Computed values

Formula; Space group; System; Method; Remark; Smallest-magnitude principal value of the ¹¹⁹Sn hyperfine tensor [MHz]; ¹¹⁹Sn HFC tensor principal value (second largest in magnitude) [MHz]; tin-119 hyperfine tensor eigenvalue with the largest absolute value [MHz]
rutile tin dioxide; P4₂/mnm; interstitial hydrogen atom next to indium incorporated on the tin sublattice, charge +1, spin 1/2, about C1 symmetry, nucleus: Sn with 6 O at 2.00 to 2.17 Å, 2.17 Å from the atom with the most spin; HSE06; the isotropic part lacks core polarization; 103; 107; 119
m-hafnia; -; tin incorporated on the hafnium sublattice next to silicon incorporated on the hafnium sublattice, charge -1, spin 1/2, about C1 symmetry, nucleus: Sn with 6 O at 2.05 to 2.44 Å, part of the defect and with the most spin; HSE06; "this charge is never the stable one; the isotropic part lacks core polarization"; -22014; -22039; -22389